Simulation summary

| Crystal | Symmetry | Method | Absorption cross section per unit volume of a small sphere in water from 400 to 700 nm [μm²/μm³] | Absorption cross section per unit volume of a small sphere in water from 700 to 1350 nm [μm²/μm³] |
|---|---|---|---|---|
| Mg$_{3}$AuZn$_{2}$ | Cmmm | r2SCAN | 9.0 | 1.3 |
| CaMg$_{4}$Zn$_{2}$ | Cmmm | r2SCAN | 13 | 2.5 |
| TaVGe | Pnma | r2SCAN | 12 | 4.6 |
| Sr2Sn3Ge | Pmm2 | r2SCAN | 12 | 12 |
| MgRh$_{3}$Ir$_{2}$ | C2/m | r2SCAN | 9.3 | 2.1 |
| Ba$_{2}$GeBi$_{5}$ | I4mm | r2SCAN+rVV10 | 14 | 4.5 |
| LaNiPtGa$_{2}$ | P4/nmm | r2SCAN | 22 | 5.7 |
| Sr$_{2}$Pd$_{6}$CuGe | C2/m | r2SCAN | 18 | 5.8 |
| YPt$_{2}$In$_{5}$ | Immm | r2SCAN | 13 | 4.3 |
| Sr$_{2}$Rh$_{3}$Sb | P6$_{3}$/mmc | r2SCAN | 20 | 6.0 |
| Fe$_{2}$AlGe | P4/mmm | r2SCAN | 14 | 5.9 |
| Ca2ZrPt3Ge4 | P-4m2 | r2SCAN | 20 | 6.7 |
| NiPdPtAu | P4mm | r2SCAN | 16 | 3.5 |
| CaAu$_{4}$As | F$\bar{4}$3m | r2SCAN | 10 | 5.2 |
| Y$_{2}$Sc$_{2}$CSb$_{2}$ | I4/mmm | r2SCAN | 12 | 9.5 |
| NiPtCuGa | F$\bar{4}$3m | r2SCAN | 21 | 6.4 |